First-principles data

amorphous InGaZnO4, O atom (bonded to 2 In and 2 Zn; 3.53 Å from the defect) at interstitial H (charge +1; as a hydroxyl; nearest metals In at 2.6 Å, Ga at 2.7 Å, Zn at 2.7 Å, Zn at 2.8 Å and Ga at 3.0 Å) / HSE06 on r2SCAN geometries (remark: such values missed their lab check; a learned potential made the glass) / oxygen-17 quadrupolar coupling C_Q 1.94 MHz